Computed values

Task: estimate the r2SCAN result for ThAu$_2$Cd in Fm$\bar{3}$m.
Answer: enthalpy of formation -0.64 eV per atom

Q: What does r²SCAN+rVV10 give for LaScSe$_3$ in Pnma (nonmagnetic calculation)?
A: The enthalpy of formation is -2.19 eV per atom.

Q: What does optB86b-vdW give for KLiO in Cmce?
A: The enthalpy of formation is -1.58 eV per atom.

Task: estimate the r2SCAN result for CmZnAsO in P4/nmm.
Answer: enthalpy of formation -1.92 eV per atom

Task: estimate the HSE06 result for ScGeO$_2$N in C2/m.
Answer: enthalpy of formation -1.97 eV per atom

As measured, PbClF (P4/nmm) has a formation enthalpy of -534.7 kJ/mol (298 K).
Q: What does r2SCAN give for matlockite lead fluorochloride?
A: The enthalpy of formation is -2.04 eV per atom.

Q: What does r2SCAN give for LaThN$_2$ in R$\bar{3}$m?
A: The enthalpy of formation is -1.70 eV per atom.

Q: What does r²SCAN+rVV10 give for Y$_2$CuO$_2$Br$_3$ in P2$_1$/m?
A: The enthalpy of formation is -2.50 eV per atom.

Q: What does r²SCAN+rVV10 give for TlICl in I4/mmm?
A: The enthalpy of formation is -0.80 eV per atom.

Task: estimate the r2SCAN result for LuFe$_2$SiC in Cmcm.
Answer: enthalpy of formation -0.45 eV per atom

Task: estimate the PBE result for CaNi$_4$Zn$_2$ in P4$_2$/mnm.
Answer: enthalpy of formation -0.19 eV per atom

Task: estimate the r2SCAN result for Ca$_6$GaAsO$_2$ in Fm$\bar{3}$m.
Answer: enthalpy of formation -1.75 eV per atom